LDA predicts that GaAl3AsP2Bi (Cm) has an energy of mixing from GaAl3P3Bi and GaAl3As3Bi in the R3m structure of 2.394 meV/atom.